DFT results

With optB88-vdW//r2SCAN+rVV10, we obtain for bis(ethylcyclopentadienyl)ruthenium adsorbed on a full inhibitor layer of hexamethyldisilazane (bound by SiMe3(NHSiMe3) + H* → SiC3H9* + SiC3H11N; 0.7 per nm²) on SiOCH model surface of methylated a-SiO2 (2.8 Si-CH3/nm², 1.4 OH/nm²) (supercell area of 1.45 nm²) (remark: not checked against measurements; one patch of a glass that a learned potential made; the slab may have a lower form) a molecular adsorption energy (negative if bound) of -0.97 eV.

Calculations on dicarbonyl(methylcyclopentadienyl)(nitrosyl)molybdenum adsorbed on a full inhibitor layer of bis(dimethylamino)dimethylsilane (bound by SiMe2(NMe2)2 → SiC4H12N* + C2H6N*; 1.3 per nm²), less one molecule per cell, on bare W(110) (1.48 nm² cell) with optB88-vdW//r2SCAN+rVV10 (remark: not checked against measurements) yield a molecular adsorption energy (negative if bound) of -4.15 eV.